First-principles data

We ran HSE06 on orthorhombic FePSe (Pmn21, no. 31) and found that its calculated VBM–CBM gap is 0.00 eV.
We ran r2SCANh on Ca2SSe (R-3m) (-1.5% biaxial strain in the (0001) plane) and found that its calculated VBM–CBM gap is 3.06 eV.